Simulation summary

Formula & Symmetry & Case & Theory & Atomic volume [Å³/atom] \\
\hline
CuBiSeCl$_{2}$ & Cmcm & +1.6% biaxial strain in the (001) plane & rev-vdW-DF2 & 23.5 \\